Task: estimate the the Wannier-Mott model (on r2SCAN's masses and permittivity) result for delta-gallium monoselenide.
Answer: exciton radius in the hydrogenic Wannier-Mott model 37.0 angstrom and Wannier-Mott exciton binding energy 0.029 eV

Q: What does the Wannier-Mott model (on r2SCAN's masses and permittivity) give for AsCsLi2 (Pmmn)?
A: The exciton radius in the hydrogenic Wannier-Mott model is 17.0 angstrom and the Wannier-Mott exciton binding energy is 0.077 eV.

Q: What does the Wannier-Mott model (on r2SCAN's masses and permittivity) give for spinel-type Al2HgSe4?
A: The exciton radius in the hydrogenic Wannier-Mott model is 92.5 angstrom and the Wannier-Mott exciton binding energy is 0.009 eV.

Task: estimate the the Wannier-Mott model (on r2SCAN's masses and permittivity) result for β-Ga2Se3 (Cc).
Answer: exciton radius in the hydrogenic Wannier-Mott model 30.1 angstrom and Wannier-Mott exciton binding energy 0.034 eV

Q: What does the Wannier-Mott model (on r2SCAN's masses and permittivity) give for Ag3CsTe2 (C2/m)?
A: The exciton radius in the hydrogenic Wannier-Mott model is 31.9 angstrom and the Wannier-Mott exciton binding energy is 0.031 eV.

Q: What does the Wannier-Mott model (on r2SCAN's masses and permittivity) give for orthorhombic thallium monobromide?
A: The exciton radius in the hydrogenic Wannier-Mott model is 16.8 angstrom and the Wannier-Mott exciton binding energy is 0.080 eV.

Q: What does the Wannier-Mott model (on r2SCAN's masses and permittivity) give for SbTeI (Pnma)?
A: The exciton radius in the hydrogenic Wannier-Mott model is 34.2 angstrom and the Wannier-Mott exciton binding energy is 0.017 eV.

Q: What does the Wannier-Mott model (on r2SCAN's masses and permittivity) give for Ga3PTe3 (Pc)?
A: The exciton radius in the hydrogenic Wannier-Mott model is 75.4 angstrom and the Wannier-Mott exciton binding energy is 0.009 eV.

Q: What does the Wannier-Mott model (on r2SCAN's masses and permittivity) give for Al3PS3 (Pm)?
A: The exciton radius in the hydrogenic Wannier-Mott model is 10.8 angstrom and the Wannier-Mott exciton binding energy is 0.126 eV.

Task: estimate the the Wannier-Mott model (on r2SCAN's masses and permittivity) result for antiperovskite rubidium auride oxide (Pm-3m).
Answer: exciton radius in the hydrogenic Wannier-Mott model 9.1 angstrom and Wannier-Mott exciton binding energy 0.171 eV

Q: What does the Wannier-Mott model (on r2SCAN's masses and permittivity) give for Ba2SSe3Sn2 (Pm)?
A: The exciton radius in the hydrogenic Wannier-Mott model is 22.8 angstrom and the Wannier-Mott exciton binding energy is 0.038 eV.

Q: What does the Wannier-Mott model (on r2SCAN's masses and permittivity) give for KCuTe (P63/mmc)?
A: The exciton radius in the hydrogenic Wannier-Mott model is 32.6 angstrom and the Wannier-Mott exciton binding energy is 0.036 eV.

Q: What does the Wannier-Mott model (on r2SCAN's masses and permittivity) give for defect chalcopyrite cadmium selenogallate?
A: The exciton radius in the hydrogenic Wannier-Mott model is 29.6 angstrom and the Wannier-Mott exciton binding energy is 0.037 eV.

Q: What does the Wannier-Mott model (on r2SCAN's masses and permittivity) give for defect chalcopyrite HgIn2Te4 (I-4)?
A: The exciton radius in the hydrogenic Wannier-Mott model is 76.5 angstrom and the Wannier-Mott exciton binding energy is 0.010 eV.

Q: What does the Wannier-Mott model (on r2SCAN's masses and permittivity) give for disilver telluride (P2_1/c)?
A: The exciton radius in the hydrogenic Wannier-Mott model is 75.0 angstrom and the Wannier-Mott exciton binding energy is 0.009 eV.

Q: What does the Wannier-Mott model (on r2SCAN's masses and permittivity) give for Cd3Cu4S8W (I-4m2)?
A: The exciton radius in the hydrogenic Wannier-Mott model is 5.6 angstrom and the Wannier-Mott exciton binding energy is 0.202 eV.

Q: What does the Wannier-Mott model (on r2SCAN's masses and permittivity) give for HfGeTe4 (Cmc21)?
A: The exciton radius in the hydrogenic Wannier-Mott model is 42.5 angstrom and the Wannier-Mott exciton binding energy is 0.012 eV.

Q: What does the Wannier-Mott model (on r2SCAN's masses and permittivity) give for BrMoS (F-43m)?
A: The exciton radius in the hydrogenic Wannier-Mott model is 6.2 angstrom and the Wannier-Mott exciton binding energy is 0.154 eV.

Q: What does the Wannier-Mott model (on r2SCAN's masses and permittivity) give for BeGaInSe4 (I-4)?
A: The exciton radius in the hydrogenic Wannier-Mott model is 25.6 angstrom and the Wannier-Mott exciton binding energy is 0.043 eV.

Q: What does the Wannier-Mott model (on r2SCAN's masses and permittivity) give for AlInP2 (Pmc2_1)?
A: The exciton radius in the hydrogenic Wannier-Mott model is 25.2 angstrom and the Wannier-Mott exciton binding energy is 0.034 eV.

Task: estimate the the Wannier-Mott model (on r2SCAN's masses and permittivity) result for Cu2I4Zn (I-42m).
Answer: exciton radius in the hydrogenic Wannier-Mott model 14.3 angstrom and Wannier-Mott exciton binding energy 0.098 eV

Q: What does the Wannier-Mott model (on r2SCAN's masses and permittivity) give for NaSbTe2 (R-3m)?
A: The exciton radius in the hydrogenic Wannier-Mott model is 24.6 angstrom and the Wannier-Mott exciton binding energy is 0.023 eV.